With DFT-r2SCAN, we obtain for Ga5Zn7 in C2/m, no. 12 an elastic constant (C46) of -0.7 GPa. With r2SCAN+U+rVV10, we obtain for V2CsBr8 in P-1, no. 2 a states at the Fermi level of 0.40 per eV per atom. Calculations on C13H10AgF3N4O3S in P-1, no. 2 with DFT-HSE06 yield a computed least direct gap of 2.71 eV and a computed band gap with spin-orbit coupling of 2.68 eV. Calculations on DyPmK2S4 in P2/m, no. 10 with r2SCAN+rVV10 yield a volume of 26.2 Å³ per atom. Calculations on ScHfCo in C2/m with DFT-r2SCAN yield a states at the Fermi level per eV per atom of its element (Sc 3d) of 0.68, a states at the Fermi level per eV per atom of its element (Hf 5d) of 0.72 and a states at the Fermi level per eV per atom of its element (Co 3d) of 0.35. With DFT-r2SCAN, we obtain for Rh3BSb in P-1, no. 2 a permittivity at 633 nm (ε1) of 0.22 and a permittivity at 633 nm (ε2) of 22. With DFT-r2SCAN, we obtain for Nb4Sr2Li2O13 in I4/mmm, no. 139 a hole mass (in the ab plane) of 2.5 m_e and a hole mass (along c) of 24 m_e. With r2SCAN+rVV10, we obtain for In3ErDy2Te6 in C2/m, no. 12 (remark: 4f levels left out) a computed band gap of 0.00 eV. With DFT-r2SCAN, we obtain for GaAu2Ca2 in C2/m, no. 12 an absorption of a small sphere in water (400 to 700 nm) of 28 μm²/μm³ and an absorption of a small sphere in water (700 to 1350 nm) of 5.5 μm²/μm³. With DFT-r2SCAN, we obtain for Al3Rh2Co in P4/mmm, no. 123 a formation energy of -0.95 eV per atom. Calculations on ScZrAu in Pnma with DFT-r2SCAN yield an interband ε2 (0.5 eV) of 44, an interband ε2 (0.75 eV) of 42, an interband ε2 (1 eV) of 39, an interband ε2 (1.25 eV) of 33, an interband ε2 (1.5 eV) of 27 and an interband ε2 (2 eV) of 17. Calculations on Sc6Mo7 in R-3m with DFT-r2SCAN yield an interband ε2 (0.5 eV) of 119, an interband ε2 (0.75 eV) of 79, an interband ε2 (1 eV) of 52, an interband ε2 (1.25 eV) of 35, an interband ε2 (1.5 eV) of 28 and an interband ε2 (2 eV) of 23.